r²SCAN+rVV10 predicts that a full inhibitor layer of bis(dimethylamino)dimethylsilane (bound by SiMe2(NMe2)2 → SiC6H17N2* + ½ H2) on clean Ru(0001) (surface cell area 1.57 nm², 1.9 molecules nm⁻²) has a mean length of the C-Ru bonds to the surface of 2.22 Å, a mean length of the N-Ru bonds to the surface of 2.29 Å, a mean Bader charge of a molecule's largest adsorbed fragment of -0.36 e and a change in the cell's dipole moment from the uninhibited surface (positive if its positive end points outward) of 1.86 e Å.